Calculated properties

[PBEsol+DMFT] Co3Ir2Si5 in C2/m, +0.8% uniaxial strain along [100]: largest long-lived d-shell local moment in the paramagnetic state = 0.212 μB, largest instantaneous d-shell magnetic moment = 1.362 μB, mass enhancement m*/m = 1.232
[PBEsol+DMFT] RuCo3Ag in R3m: largest long-lived d-shell local moment in the paramagnetic state = 1.255 μB, largest instantaneous d-shell magnetic moment = 1.768 μB, mass enhancement m*/m = 2.811
[PBEsol+DMFT] Y2Mo2O7 in Fd-3m, +1.6% uniaxial strain along [001], other dimensions held: largest long-lived d-shell local moment in the paramagnetic state = 1.702 μB, largest instantaneous d-shell magnetic moment = 2.159 μB, mass enhancement m*/m = 4.756
[PBEsol+DMFT] Fe2Pd8Ir in C2/m: largest long-lived d-shell local moment in the paramagnetic state = 2.970 μB, largest instantaneous d-shell magnetic moment = 3.079 μB
[PBEsol+DMFT] CrSn2 in P6222: largest long-lived d-shell local moment in the paramagnetic state = 3.290 μB, largest instantaneous d-shell magnetic moment = 3.599 μB
[PBEsol+DMFT] Hf3NbO8 in Cmmm, -1% uniaxial strain along [001]: largest long-lived d-shell local moment in the paramagnetic state = 0.936 μB, largest instantaneous d-shell magnetic moment = 1.481 μB
[PBEsol+DMFT] V8Au in I4/mmm: largest long-lived d-shell local moment in the paramagnetic state = 0.237 μB, largest instantaneous d-shell magnetic moment = 1.924 μB, mass enhancement m*/m = 1.311
[PBEsol+DMFT] Co7Ni2 in P-31m: largest long-lived d-shell local moment in the paramagnetic state = 0.971 μB, largest instantaneous d-shell magnetic moment = 1.659 μB, mass enhancement m*/m = 2.341